DFT results

At the r2SCAN+rVV10//rev-vdW-DF2 level, the H-transfer step from adsorbed CH$_3$CH$_2$CH$_2$CH to the W(110) surface, CH$_3$CH$_2$CH$_2$CH* → CH$_3$CH$_2$CH$_2$C* + H* (remark: not checked against measurements) shows a reaction energy (each species adsorbed separately) of -0.97 eV.